DFT results

As₂Cs₂Ni (space group Pmma) by DFT-HSE06 => calculated least direct gap 1.80 eV, calculated band gap with spin-orbit coupling 1.62 eV
SrSc2TiS6 (space group Pnma) by DFT-r2SCAN => net moment 0.0 μB/atom
DyO₁₂V₈ (space group C2/c) by r2SCAN+U => volume 11 Å³/atom
ordered Sn₀.₁₂₅Ge₀.₈₇₅P₂ (space group Pm) by DFT-r2SCAN => density 3.36 g/cm³, cohesive energy 3.52 eV/atom
AgAsInO₅ (space group Pnma), without spin polarization by r2SCAN+rVV10 => volume 14 Å³/atom
Ga₃La₇ (space group P6₃mc) by DFT-r2SCAN => density 5.98 g/cm³, cohesive energy 4.02 eV/atom, states at Fermi level 0.829 per eV per atom
γ′-V2O5 (space group Pnma) by DFT-r2SCAN => energy of formation -2.5 eV/atom; vs measured: V2O5 (Pmmn): formation enthalpy -373 kcal/mol, or -2.31 eV/atom (298 K)
Al₂Si₂Zn (space group Pmm2) by DFT-r2SCAN => energy of formation 0.0 eV/atom
CuFeO₂ (space group R-3) by DFT-HSE06 => calculated band gap 2.3 eV; vs measured: CuFeO2 (R-3m): band gap 1.5 eV (p-type)
Al₂CuFe₂ (space group I4/mmm) by DFT-r2SCAN => bulk modulus 142 GPa
Mn₃V (space group Immm) by DFT-r2SCAN (remark: the magnetic order is undecided) => largest atomic moment 3.56 μB, magnetisation 0.00 T, size of the spin polarisation at Fermi level 0.00 %
CMn₂Ti₄ (space group Fd-3m) by DFT-r2SCAN => bulk modulus 125 GPa
Cs₂CuO₂ (space group P6/mmm) by r2SCAN+U+rVV10 => largest atomic moment 0.49 μB, magnetisation 0.00 T, size of the spin polarisation at Fermi level 0.00 %, lead of parallel spins over the best other order -26 meV per magnetic atom
B₂₀Li₃Mo₄Nb₃ (space group Imm2) by DFT-r2SCAN => bulk modulus 265 GPa
OSr (space group P4/nmm) by DFT-r2SCAN => net moment 0.0 μB/atom
AlMnO₆Os (space group P-42₁m) by DFT-r2SCAN => largest altermagnetic splitting 0.31 eV, mean altermagnetic splitting 0.069 eV, lead of the best altermagnetic order over the best other 14.8 meV per magnetic atom